## surface reaction of adsorbed MoF₆ with adsorbed H, giving adsorbed MoF₅ and HF, on Si-terminated tetragonal MoSi₂(112) carrying 7.3 pre-adsorbed H per nm², 1.24 nm² cell
harmonic transition-state theory on RPBE//rev-vdW-DF2 results
remark: the layer rearranges into a higher form than its reference, and a lower one may exist; a ligand has nearly left the adsorbed molecule; a lower path, on which other bonds change too, may exist; may be too fast, as any rise to the separated fragments isn't counted
log₁₀(k1/s⁻¹), forward step, per site with θ = 1 for each adsorbed reactant, T = 200 °C: -10.7
log₁₀(k1/s⁻¹), forward step, per site with θ = 1 for each adsorbed reactant, T = 300 °C: -6.4
log₁₀(k1/s⁻¹), forward step, per site with θ = 1 for each adsorbed reactant, T = 400 °C: -3.3

## elementary step MoN(PF₃)₃* → MoN(PF₃)₂* + PF₃* on the Mo/N termination of β-Mo₂N(001)
harmonic transition-state theory on optB88-vdW//rev-vdW-DF2 results
remark: the same calculation in rev-vdW-DF2 missed its lab check on barriers; the program warned about an electronic state
log10 k_fwd (s⁻¹) at 200 °C: 6.8
log10 k_fwd (s⁻¹) at 300 °C: 8.1
log10 k_fwd (s⁻¹) at 400 °C: 8.9